Computed values

Compound, System, Functional, Shortest Bi–Br bond length (central atom to ligand) [angstrom], Longest Bi–Br distance from the central atom to a ligand [angstrom], Smallest angle subtended at bismuth by two bonded bromine atoms [deg], Largest angle subtended at Bi by two Br atoms [deg]
gaseous BiBr3⁻, "doublet, anion of: bismuth tribromide", ωB97X-D3(BJ), 2.633, 2.796, 103, 154